Simulation summary

crystal & space group & case & experimental value & functional & result \\
\hline
La2CuAl6Si4 & R-3m & (10-11) surface, 3.6 Å film & - & HSEsol & electronic density of states near the Fermi level (within about 0.2 eV) 0.339 states/eV per atom \\
hcp Ni & P63/mmc & (11-20) surface, 7.3 Å film & Ni (A1 (fcc), Fm-3m): work function 5.01 eV (photoelectric emission) & r2SCAN & work function φ 4.18 eV \\
Y8Si3Te3Se & R-3m & - & - & r2SCAN & electronic density of states near the Fermi level (within about 0.4 eV) 0.361 states/eV per atom \\
ZrNiAuAl & P-3m1 & (10-10) slab, film thickness 11.0 Å & - & WC & electronic density of states near the Fermi level (within about 0.2 eV) 0.634 states/eV per atom \\
layered perovskite Sr2RuO4 & I4/mmm & - & - & PBEsol+DMFT & largest paramagnetic-state d-shell local moment at long times 0.847 Bohr magnetons; maximum equal-time d-shell moment 1.735 Bohr magnetons \\
Co4Ni & Immm & - & - & PBEsol & magnetization M 1.42 Bohr magnetons per atom \\
Ti6NbBi & Amm2 & - & - & PBEsol & elastic Debye temperature θ_D 305.3 K \\
Hf4O & R-3 & neutral Hf vacancy (V_Hf) (13-fold site), 30-atom host supercell & - & r2SCAN & calculated energy gap between occupied and unoccupied states 0.000 eV \\
LaNi2Al5 & Immm & (010) slab, film thickness 7.0 Å & - & SG4 & work function φ 3.82 eV \\
Cr2Co & I4/mmm & (101) slab, film thickness 9.4 Å & - & HSE06 & calculated band gap 0.00 eV \\
Ba5LaO6 & C2/m & neutral O vacancy (site 1 of 2), 36-atom cell & - & r2SCAN & mean radial displacement of the defect's first coordination shell (positive outward) 0.087 Å; largest host-atom relaxation distance 0.121 Å \\
ordered Ge1.5Si2.5C3 & Cm & neutral Si vacancy (V_Si) (site 4 of 5), 42-atom cell, μ_i = μ_i(pure element) & - & r2SCAN & E_form 0.39 eV \\